Compound; System; Theory; Remark; Result; experiment
huebnerite MnWO₄; -; PET-OMat, harmonic, on a structure that the potential relaxed and DFT didn't; without LO-TO splitting; top optical phonon 833 cm⁻¹; highest zone-centre phonon 885 cm⁻¹ (Raman and IR spectroscopy)
tetragonal MgH₂; on the r2SCAN structure; TASK; -; calculated least direct gap 6.88 eV; -